* Ag(100) slab, initially bare, with Br surface coverage of 0.8 atoms per square nanometre, reaction HBr(g) → Br(surface) + 1/2 H2(g), surface unit cell of 1.33 nm²: rev-vdW-DF2//r²SCAN+rVV10 (remark: r2SCAN+rVV10 missed its lab check) mean energy of reaction for building up this coverage from zero -1.28 eV